near-interface regular Si–O bond, a-La2O3 on a-SiO2, 2.7 Å into the amorphous SiO2 from interface 1, total charge 0, reaction: among the atoms of Si-O + HF, a step that breaks La-F, La-O, La-O, La-O, La-F, O-Si and O-H and forms La-O, La-O, La-O, La-O, La-H, O-H and Si-F
functional: RPBE
remark: one path at one site in one model; a more direct path may be much lower; may include a change elsewhere in the stack; the top is that of the reactants' approach, before the bond breaks; not checked against measurements
energy of the transition state relative to the neutral site alone and HF in the gas: 0.32 eV